Simulation summary

We ran PBEsol on ordered PbSnSe0.25Te1.75 (R3m) (remark: doubtful: the gap is so narrow that the bands may be inverted) and found that its electron effective mass is 0.11 m0.
We ran vdW-DF-C09 on ZnLiCl3 (Cmc21) and found that its electron effective mass is 0.47 m0.
When AcLi2NaP2 (P-3m1) is calculated with mBEEF, the electron effective mass is 0.53 m0.
When As2SSe2 (C2/m) (at 2 GPa) is calculated with r2SCAN+D4, the electron effective mass is 0.15 m0.
We ran r2SCAN on Al2LuYO6 (P-3m1) (+2% uniaxial strain along [1-100]) and found that its electron effective mass is 0.39 m0.
We ran optB88-vdW on In2Ba3O6 (I4/mmm) (+1.5% uniaxial strain along [100], other dimensions held) and found that its electron effective mass is 0.29 m0.
We ran PBEsol on MgPb3Se4 (R-3m) (+1.5% uniaxial strain along [1-100], other dimensions held) (remark: doubtful: the gap is so narrow that the bands may be inverted) and found that its electron effective mass is 0.21 m0.
When PtPbO3 (Cmcm) is calculated with LMBJ (remark: doubtful), the electron effective mass is 1.02 m0.
We ran PBEsol on rocksaline MoMgN2 (+1.5% biaxial strain in the (0001) plane) and found that its electron effective mass is 0.57 m0.
When C16H11N3 (P-1) (at 3 GPa) is calculated with r2SCAN+D3(BJ), the electron effective mass is 3.88 m0.
When ordered Rb0.5Na0.5TaO3 (Amm2) (on the lattice of KNaTa2O6) is calculated with r2SCAN+rVV10, the electron effective mass is 0.42 m0.
We ran TM on ordered Zr0.5Ti0.5SnS4 (C2/m) and found that its electron effective mass is 0.26 m0.